DFT results

Ga2SeS, I substituting for Se in a sheet, 1 in 8 by HISS => calculated widest DOS gap near the Fermi level E$_{F}$ 1.784 eV, calculated E$_{gap}$ (HOMO-LUMO) 0.968 eV, net μ$_{spin}$ per cell 1 Bohr magnetons, largest atomic spin magnetic moment 0.130 Bohr magnetons